r2SCAN+rVV10 run on As₂Sb₂Te₃ in R-3m, rhombohedral finished: B0 = 42 GPa
PET-MAD-S 1.6 (machine-learned potential) run on Ag2CdSiSTe3 in Cm finished: B0 = 45 GPa
PET-MAD-S 1.6 (machine-learned potential) run on Cs₄Ag₂PAs in Amm2, orthorhombic finished: B0 = 18 GPa
PET-OMat-S (machine-learned potential) run on Co₂PtPdSi₂ in P-4m2, tetragonal finished: B0 = 178 GPa